DFT results

NbSe2, isolated sheet
functional: DFT-PBEsol
workfunction: 5.6 eV

GeSi2N4(010) surface (space group No. 11), 4.4 Å film
functional: DFT (LDA)
remark: doubtful: it includes the strain energy of another functional's geometry
E_surf: 3.0 J/m^2

α-quartz SiO2(0001) surface (space group No. 152), 9.1 Å film
functional: DFT-PBEsol
mean NN distance: 1.593 angstrom
separation of the film's two opposite outermost atomic planes: 8.159 angstrom
separation of the closest pair of atoms: 1.521 angstrom

R8 Ge, neutral C in an interstitial position, 32-atom cell, from the pure elements
functional: PET-OMAD-S (machine-learned potential)
E_f: 2.8 eV

GeSi3 (space group Cmcm), (001) surface, 7.8 Å film, hydrogen-capped
functional: DFT-PBE
E_vac − E_CBM: 3.5 eV

AlSb, slab cut parallel to the (100) plane, about 14 Å thick, with P for the outermost Sb
functional: DFT-PBE
mean NN distance: 2.648 angstrom
out-of-plane distance between the outermost atoms: 9.801 angstrom
distance from a substituted site to the nearest host atom in the film: 2.492 angstrom

ordered Mg0.25Zn0.75O (space group No. 160), neutral Zn self-interstitial, 32-atom cell, from the pure elements
functional: DFT-PBEsol
remark: doubtful: it includes the strain energy of another functional's geometry
E_f: 3.1 eV

ordered GaSe0.5S0.5 (space group No. 160), isolated sheet, 2 layers
functional: optB88-vdW
remark: doubtful
E_vac − E_CBM: 4.5 eV